Q: What does ωB97X-D3(BJ) give for the reaction of TaBr<sub>5</sub> with CH<sub>3</sub>CH<sub>2</sub>OH to form Ta(CH<sub>3</sub>CH<sub>2</sub>O)Br<sub>4</sub> and HBr in the gas phase?
A: The Ta–Br interatomic distance for the bond that reacts in the first reactant is 2.46 angstrom, the Mayer bond order of the reacting Ta-Br bond in the first reactant is 1.15, the Hirshfeld stockholder charge of the first reactant's tantalum atom is 0.48 e, the H–O bond length (reacting bond, second reactant) is 0.96 angstrom and the Mayer's bond order for the reacting hydrogen-oxygen bond in the second-listed reactant is 0.98.

Task: estimate the r2SCAN ΔSCF on r2SCAN+rVV10 geometries result for an O atom (in OH; bonded to H, and to Pt of the surface; accepting an H bond from O) of reacted H2O2 (split into 2 × OH (on Pt)) on clean Pt(111) surface (coverage 0.94 per nm²) (remark: other products may be lower).
Answer: O 1s core-level binding energy relative to E<sub>F</sub> (calibrated against one experimental peak) 529.88 eV

Task: estimate the hybrid DFT (HSE06) result for C on Al's site next to Ga on Al's site in alpha-Al2O3 in R-3c (charge 0, spin 1/2, about C1 symmetry, nucleus: Ga with 6 O at 1.79 to 2.23 Å, part of the defect, 3.18 Å from the atom with the most spin) (remark: this charge is never the stable one; the sign means little, as η is near 1).
Answer: ⁶⁹Ga quadrupole coupling constant -29.5 MHz and quadrupolar asymmetry parameter η<sub>Q</sub> 0.91

Q: What does HSE06 on r2SCAN geometries give for an O atom (bonded to 2 In and 1 Ga; 3.43 Å from the defect) at an O vacancy (charge +2; the missing O was bonded to 1 In and 2 Ga; nearest metals In at 1.9 Å, Ga at 2.2 Å, Ga at 2.7 Å, Ga at 3.4 Å and Ga at 3.5 Å) in amorphous phase of In-Ga-Zn-O with 3:2:1 cation stoichiometry (remark: such values missed their lab check; a learned potential made the glass; includes a lasting rearrangement of the glass)?
A: The ¹⁷O NMR quadrupolar coupling parameter C_Q is 5.81 MHz.

Q: What does DFT (LDA) give for Gd-doped layered hexagonal GaN (33.3% of cation sites, layers held flat) (clamped to the wurtzite phase's (0001) plane at 0% biaxial strain, one quasi-random Ga32Gd16N48 cell) (remark: not checked against measurements)?
A: The lattice constant a is 3.373 angstrom and the cell parameter c is 5.230 angstrom.

Task: estimate the DFT-PBEsol result for H diffusion along the Σ11 (113)[1-10] symmetric tilt grain boundary in bcc Mo (remark: the same calculation in r2SCAN missed its lab check).
Answer: energy of the segregated solute minus that at its most stable site in bulk Mo -1.00 eV

Q: What does DFT (r2SCAN) give for a Ga atom (bonded to 4 O; 3.24 Å from the defect) at an O vacancy (charge 0; the missing O was bonded to 1 Ga and 2 Zn; nearest metals Ga at 1.5 Å, Zn at 1.6 Å, Zn at 2.5 Å, Ga at 3.2 Å and Ga at 3.5 Å) in a-Ga-Zn-O (cation ratio Ga:Zn = 5:1) (remark: such values missed their lab check; a learned potential made the glass; the sign means little, as η is near 1)?
A: The ⁷¹Ga quadrupole coupling constant (C_Q) is -20.0 MHz and the η<sub>Q</sub> is 0.91.

Task: estimate the r2SCAN+rVV10//rev-vdW-DF2 result for the reaction H2* → 2 H* on Al/Cu-terminated η2-CuAl(001) (axes b < c < a) (remark: not checked against measurements).
Answer: reaction energy at infinite separation of the adsorbed species -0.34 eV

Q: What does LC-ωPBE-D3(BJ)/SMD//B3LYP-D4 give for the aqueous cleavage of the Ge-Si bond of Ge(SiH3)(OH)2-SiH3 (a cluster model of SiGe) by water (6 further explicit waters, in pure water, direct path with no adduct) (remark: this method missed its lab check; in ωB97M-V/SMD it lies below a neighboring minimum, so is no barrier from that side)?
A: The ΔG‡ of TS2 (2 H transfers) measured from the separated reactants at 25 °C is 147.3 kJ/mol.

Q: What does DFT (r2SCAN) give for Sn substituting for In near the a-HfO<sub>2</sub>/a-In<sub>3</sub>GaZn<sub>2</sub>O<sub>8</sub> interface (2.4 Å into the amorphous In3GaZn2O8 from interface 2, at a site bonded to 6 O) (remark: one site in one model; shallow levels aren't counted)?
A: The stable charge state across the a-In<sub>3</sub>GaZn<sub>2</sub>O<sub>8</sub> band gap is 1 e.

Q: What does PBEsol on HSE06 geometries give for a C-for-O substitution neighboring an In-for-Hf substitution in m-hafnium(IV) oxide (charge 0, spin 1/2, on the O site with 3 Hf at a mean 2.08 Å, about C1 symmetry, nucleus: O with 3 Hf at 2.13 to 2.18 Å and 1 In at 2.42 Å, 2.87 Å from the atom with the most spin)?
A: The isotropic ¹⁷O hyperfine constant A<sub>iso</sub> is -4.65 MHz, the ¹⁷O anisotropic HFCC A<sub>aniso</sub> (A∥ = A<sub>iso</sub> + 2A_aniso) is -3.03 MHz and the net unpaired spin inside the atomic Voronoi polyhedron is 0.021 electrons.

Q: What does RPBE//rev-vdW-DF2 give for the Si<sub>3</sub>H<sub>8</sub>* → SiH<sub>3</sub>SiH<sub>2</sub>SiH<sub>2</sub>* + H* step on Ni/Si-terminated NiSi(111) carrying 1.3 preadsorbed N,N'-diisopropylacetamidinate (iPr-amd) ligands per nm² (1.54 nm² cell, iPr-amd: N,N'-diisopropylacetamidinate) (remark: getting through the layer probably has a higher barrier)?
A: The activation barrier for the back reaction starting from separately adsorbed products is 0.83 eV and the transition-state energy relative to the gas-phase reactant is 0.98 eV.